DFT results

## rhombohedral platinum cobaltate (R-3m), (01-12)-oriented surface, NM calculation
r²SCAN results
work function: 5.0 eV

## orthorhombic Rh6VTi5 (Immm), (001)-oriented surface
r²SCAN results
work function: 4.4 eV

## ThFe5 (P6/mmm), (11-21) surface
r²SCAN results
work function: 3.7 eV

## brezinaite (Cr3S4) (C2/m), (100)-oriented surface
r²SCAN results
work function: 5.9 eV

## monoclinic GaY6Se3S2 (C2/m), (10-1)-oriented surface
r²SCAN+rVV10 results
work function: 2.9 eV

## tetragonal Zn8Ni4Ho (I4/mmm), (110)-oriented surface, NM calculation
r²SCAN results
work function: 4.2 eV

## hexagonal Co3Nb2Ge (P6_3/mmc), (10-10)-oriented surface
r²SCAN results
work function: 4.7 eV

## CsCl-type ruthenium monosilicide (Pm-3m), (211)-oriented surface
r²SCAN+rVV10 results
work function: 4.9 eV

## 6H-barium ruthenate, (0001)-oriented surface
r²SCAN results
work function: 4.0 eV

## PdAl (P213), (210) surface
r²SCAN results
work function: 4.5 eV

## IrGe4 (P3121), (10-12) surface
r²SCAN results
work function: 4.6 eV

## tetragonal OsTaZr (P4/nmm), (001)-oriented surface
r²SCAN results
work function: 4.3 eV